According to DFT-PBE, Ba2HgZnO4 (P4/mmm) has a lowest optical phonon at the zone centre (negative if imaginary) of 49.29 cm⁻¹.